Computed values

With PET-OMat-S (machine-learned potential), we obtain for NiTaHfSi$_{2}$ [C2/m] (remark: without LO-TO splitting) a highest Γ-point phonon frequency of 476 cm⁻¹.

Calculations on TlCaSCl [R3m] with optB88-vdW (remark: without LO-TO splitting) yield a highest Γ-point phonon frequency of 257 cm⁻¹.

Calculations on PtSrH$_{4}$ [Immm] with PBEsol (remark: without LO-TO splitting) yield a highest Γ-point phonon frequency of 2098 cm⁻¹.

Calculations on Sc2Ag2C [R-3m] with PET-OMAD-S (machine-learned potential) (remark: without LO-TO splitting) yield a highest Γ-point phonon frequency of 489 cm⁻¹.